According to r2SCAN+SOC, the (010) surface of MnP-type WP (Pnma) (9.7 Å film) has a D(E) averaged from about 0.2 eV below to about 0.2 eV above EF of 0.509 states/eV per atom.

According to mBEEF, ScHfAu₄ (P4/mmm, #123) has a D(E) averaged from about 0.2 eV below to about 0.2 eV above EF of 0.225 states/eV per atom.

At the PBEsol level, TaNb₂O₆ (001) (P4₂/mnm, #136) (13.1 Å film) shows a D(E) averaged from about 0.2 eV below to about 0.2 eV above EF of 0.448 states/eV per atom.

At the vdW-DF-cx level, WCr₅ (C2/m, #12) shows a D(E) averaged from about 0.2 eV below to about 0.2 eV above EF of 0.707 states/eV per atom.